Calculated properties

- amorphous InGaZnO_x (In/Ga/Zn molar ratio 2/1/2), O atom (bonded to 2 In and 2 Zn; 2.89 Å from the defect) at an O vacancy holding two H (charge 0; as two H on metals; the missing O was bonded to 3 In and 1 Ga; nearest metals Ga at 1.9 Å, In at 2.3 Å, In at 2.6 Å, In at 2.6 Å and Ga at 3.3 Å): LAK on r2SCAN geometries (remark: such values missed their lab check; a learned potential made the glass) ¹⁷O QCC (C_Q) 1.27 MHz